Calculated properties

According to r2SCAN meta-GGA, CaRhAs (calcium rhodium arsenide) [P6̄2m] has a volume of 18.4 Å³/atom.
According to HSE06 hybrid DFT, KGdTa₂O₇ (potassium gadolinium tantalum oxide) [P4/mmm] has a calculated minimum direct band gap of 3.63 eV and a calculated energy gap including spin-orbit interaction of 3.62 eV.
At the r²SCAN+rVV10 level, Cs₃Sb₂I₆Br₃ [P3̄m1] shows a shortest Sb–I distance of 2.87 Å, a shortest Sb–Br distance of 2.96 Å, a shortest Cs–Br distance of 3.95 Å and a shortest Cs–I distance of 4.09 Å.
According to r²SCAN+rVV10 shifted to the HSE06 gap, RbNaTl2Br4 [P2/m] has an index of refraction along b at a wavelength of 589 nm of 1.96, a refractive index at 589 nm in a direction 6° from the a axis of 1.97 and a principal refractive index at 589 nm (axis nearly normal to the ab plane) of 1.99.
At the r²SCAN+rVV10 level, Cs₂Pd₂ThTe₄ (cesium palladium thorium telluride) [C2/m] shows an ε2 at 0.5 eV excluding the intraband (Drude) term of 7.4, an ε2 at 0.75 eV excluding the intraband (Drude) term of 6.6, an ε2 at 1 eV excluding the intraband (Drude) term of 5.5, an ε2 at 1.25 eV excluding the intraband (Drude) term of 2.5, an ε2 at 1.5 eV excluding the intraband (Drude) term of 1.9 and an ε2 at 2 eV excluding the intraband (Drude) term of 3.7.
According to r2SCAN meta-GGA, omega-titanium has a wavelength of the dip in R(λ) of 460 nm and a reflectivity at the dip wavelength of 54 %.
At the r2SCAN meta-GGA level, TiRhSi (titanium rhodium silicide) [P2₁/m] shows a volume of 14.3 Å³/atom.
According to r2SCAN meta-GGA, Mg₅Sn₂Si₂ (magnesium tin silicide) [Cmce] has a width of the energy range where the principal components of Re ε differ in sign of 0.41 eV and a mean imaginary part of the interband dielectric function from 800 to 2500 nm of 32.
According to r2SCAN meta-GGA, Pt₃Al₂ intermetallic [P3̄m1] has a Bader volume averaged over Pt sites of 22.9 Å3 and a Bader volume averaged over Al sites of 4.5 Å3.
At the r²SCAN+rVV10 level, Rb₂K₃NpS₆ (rubidium potassium neptunium sulfide) [C2/m] shows an energy above the ground-state hull of 137 meV per atom, a cohesive energy of 3.62 eV per atom, a ρ_calc of 3.32 g cm⁻³ and a DFT+SOC formation energy of -1.325 eV per atom.
At the r2SCAN meta-GGA level, Y₂PdAuAl₄ intermetallic [Amm2] (remark: metallic, and in good metals electrons carry most of the heat) shows an electronic contribution to the thermal conductivity at 300 K (Wiedemann–Franz law) of 29 W/(m·K), a K/μ of 1.62, a longitudinal speed of sound of 5.39 km s⁻¹, a sound velocity vT (shear mode) of 3.14 km s⁻¹, a mean sound speed of 3.48 km s⁻¹, a θD of 387 K and a minimum lattice thermal conductivity of 0.91 W/(m·K).
According to r2SCAN meta-GGA, La₂Pd₃AuZn₄ intermetallic [P4̄m2] has a main component Vzz of the EFG tensor at La of -1.19 ×10²¹ V/m², an asymmetry parameter η of the La EFG tensor of 0.88, a La NQCC (absolute value) of 5.92 MHz and a max. NQR freq. (La) of 1.16 MHz.
At the r2SCAN meta-GGA level, KMnHfS₃ (potassium manganese hafnium sulfide) [Cmcm] shows an average Bader charge of K of 0.84 e, an average Bader charge of Mn of 0.98 e, an average Bader charge of Hf of 2.05 e and an average Bader charge of S of -1.29 e.
According to r²SCAN+rVV10, C₄H₄CdCl₂N₆ [C2/c] has a bulk modulus B of 18 GPa.
At the r2SCAN meta-GGA level, Ag2Cu(NO3)4 [P-1] shows an electron effective mass me* at 9° to [11̄1] of 19 m_0.
At the r²SCAN+U level, La₂FeGeO₆ [P1̄] shows an energy offset ΔE to the next same-spin valence band of 1.09 eV.
At the r2SCAN meta-GGA level, MgWRh₆ intermetallic [P4/mmm] shows a mean imaginary part of the interband dielectric function from 800 to 2500 nm of 57.
According to r²SCAN+rVV10, Y₆BTe₅ [C2/m] has a volume of 27.6 Å³/atom.
At the r²SCAN+rVV10 shifted to the HSE06 gap level, C11H12ClNO4 [P-1] shows a RI (long-wavelength limit) of 1.83, an electronic part of the relative permittivity (εel) of 3.35, a refractive index n (λ = 589 nm) of 1.91, a birefringence in the long-wavelength limit of 0.509, a refractive-index anisotropy at 589 nm of 0.617 and an Abbe number of 12.
According to r2SCAN meta-GGA, MgNbIrZn [F-43m] has a spin-orbit-corrected cohesive energy E_coh of 4.38 eV per atom.
At the r²SCAN+rVV10 level, C₆H₂₂Cl₇N₄Rh [C2/c] shows an electron effective mass along [001] of 0.89 m_0, an electron effective mass along b of 1.6 m_0 and an effective electron mass along a* of 31 m_0.
According to r2SCAN meta-GGA, CsCo₂As₂ (cesium cobalt arsenide) [I4/mmm] has a volume of 21.5 Å³/atom.
At the r2SCAN meta-GGA level, YSc₅Ru₄ intermetallic [P4/mmm] shows a wavelength of the dip in R(λ) of 630 nm and a reflectivity at the dip wavelength of 40 %.
According to HSE06 hybrid DFT, CrPaSiO6 [P-31c] has a calculated band gap of 3.88 eV.
At the r2SCAN meta-GGA level, ScUZr₂N₄ (scandium uranium zirconium nitride) [P2/m] shows a U-site μ_spin magnitude (incl. SOC) of 1.00 μB.
At the r2SCAN meta-GGA level, Ni₂PtZn intermetallic [I4/mmm] shows a calculated energy gap including spin-orbit interaction of 0.00 eV.
At the HSE06 hybrid DFT level, RbInThBr₆ (rubidium indium thorium bromide) [P3̄1c] shows a calculated band gap of 4.40 eV.
According to r2SCAN meta-GGA, Pd₃Au₂In₂ intermetallic [C2/m] has a main component Vzz of the EFG tensor at In of 4.76 ×10²¹ V/m², an asymmetry parameter η of the In EFG tensor of 0.18, an In NQCC (absolute value) of 88.9 MHz and a max. NQR freq. (In) of 14.8 MHz.
At the r2SCAN meta-GGA level, NiPd₆Al₂ intermetallic [Fmmm] shows a magnetization M of 0.00 μ_B/atom.
At the r²SCAN+U+rVV10 level, MnAuBr₆ (manganese gold bromide) [C2/m] shows a Mn 3d PDOS per atom integrated over occupied states of 5.2, an occupied Mn 3d band centre relative to the VBM of -3.75 eV, an Au 5d PDOS per atom integrated over occupied states of 9.2, an occupied Au 5d band centre relative to the VBM of -3.98 eV, a Br 4p PDOS per atom integrated over occupied states of 5.3 and an occupied Br 4p band centre relative to the VBM of -1.90 eV.
According to r2SCAN meta-GGA, Zr₄CuO₂ (zirconium copper oxide) [Cmcm] has a mean imaginary part of the interband dielectric function from 800 to 2500 nm of 33.
At the r2SCAN meta-GGA level, CaGaGe (calcium gallium germanide) [C2/m] shows an ε2 at 0.5 eV excluding the intraband (Drude) term of 13, an ε2 at 0.75 eV excluding the intraband (Drude) term of 14, an ε2 at 1 eV excluding the intraband (Drude) term of 15, an ε2 at 1.25 eV excluding the intraband (Drude) term of 18, an ε2 at 1.5 eV excluding the intraband (Drude) term of 21 and an ε2 at 2 eV excluding the intraband (Drude) term of 24.